We ran r²SCAN+rVV10 on Pt$_{2}$HfSe$_{5}$Te [#8] and found that its mean Hf-site bond distance (CN = 8) is 2.882 Å.